{"compound": "AlClF2 on the Al/Ni-terminated (110) surface of NiAl", "method": "rev-vdW-DF2", "d_min(Al–Ni), adsorbate Al to surface Ni [Å]": 2.33, "shortest adsorbate-surface Al-Al bond length [Å]": 2.87, "d_min(F–Al), adsorbate F to surface Al [Å]": 1.92, "r(Al–Cl) within the adsorbate [Å]": 2.10, "r(Al–F) within the adsorbate [Å]": 1.81}